Computed values

orthorhombic Ti₂SiGe in Pmmm, no. 47 by PET-MAD-S 1.6 (machine-learned potential) → lowest optical phonon at the zone centre (negative if imaginary) 98.53 cm⁻¹
rhombohedral MgGeO₃ in R32, no. 155 by DFT-PBE → lowest optical phonon at the zone centre (negative if imaginary) 201.5 cm⁻¹, mean electronic relative permittivity 3.867, long-wavelength refractive index (mean over directions) 1.966, birefringence (extraordinary less ordinary index) 0.043 [experiment: MgGeO3 (phase not stated): refractive index = 1.759 (at 589 nm, greatest principal value)]